{"compound": "hexagonal Mn2Ge", "space_group": "P-62m, No. 189", "method": "DFT-r2SCAN", "resistivity times mean free path along worst axis [×10⁻¹⁶ Ω m²]": 28.9, "spin polarisation of current [%]": 31}
{"compound": "RaCN2", "space_group": "R-3m", "method": "DFT-r2SCAN", "mean electron mass [m_e]": 0.53}
{"compound": "tetragonal Sc4Ge2O", "space_group": "I4/mmm, No. 139", "method": "DFT-r2SCAN", "mean Bader basin volume (Sc) [Å³]": 11.9, "mean Bader basin volume (Ge) [Å³]": 33.9, "mean Bader basin volume (O) [Å³]": 11.6}
{"compound": "cubic BaIr4In12", "space_group": "Im-3m, No. 229", "method": "DFT-r2SCAN", "volume [Å³/atom]": 32.0}
{"compound": "orthorhombic ZrNb14W", "space_group": "Cmmm, No. 65", "method": "DFT-r2SCAN", "reflectance (450 nm) [%]": 57, "reflectance (550 nm) [%]": 53, "reflectance (633 nm) [%]": 55, "reflectance (650 nm) [%]": 56}
{"compound": "cubic SrCu3Zr4O12", "space_group": "Im-3, No. 204", "method": "r2SCAN+U", "mean spins with what they induce (Cu) [μB]": 1}
{"compound": "Sr8As5H", "space_group": "I-4", "method": "r2SCAN+rVV10 shifted to the HSE06 gap", "calculated onset above band gap [eV]": 0.23, "onset of direct absorption at 10 per μm [eV]": 2.47, "direct absorption at 589 nm [per μm]": 0.00, "efficiency of an ideal solar cell 0.5 μm thick by direct absorption [%]": 15.7}
{"compound": "Sr2SmCu2TaO8", "space_group": "P4/mmm", "method": "DFT-r2SCAN", "Neel temperature without 4f moments [K]": 245, "mean field temperature without 4f moments [K]": 403, "Curie Weiss temperature without 4f moments [K]": -301, "magnon bandwidth [meV]": 427, "fastest magnon speed [km/s]": 150, "slowest magnon speed [km/s]": 14}